triclinic Cr2XeF10 (P-1, triclinic) by r²SCAN+U+rVV10 → 1L electron affinity 7.05 eV, single-layer total magnetization 2 μB per formula unit, layer thickness between outermost atomic planes 7.32 Å, layer-to-layer distance in the crystal 8.26 Å, shortest interatomic distance between layers 2.74 Å
monoclinic C8H6Cl2HgN4 (P2/c, monoclinic) by r²SCAN+rVV10 → 1L electron affinity 3.94 eV, layer thickness between outermost atomic planes 5.83 Å, layer-to-layer distance in the crystal 6.48 Å, shortest interatomic distance between layers 2.57 Å